Calculations on an O atom (bonded to 1 Ga and 3 Zn; 2.97 Å from the defect) at interstitial H (charge -1; as H on metal; nearest metals Zn at 1.7 Å, In at 1.9 Å, Zn at 2.6 Å, Ga at 2.8 Å and Ga at 3.0 Å) in amorphous InGaZnO4 (cooled at 270 K/ps) with LAK on r2SCAN geometries (remark: such values missed their lab check; a learned potential made the glass; usually not the lowest form at this charge) yield a ¹⁷O C_Q of -3.39 MHz.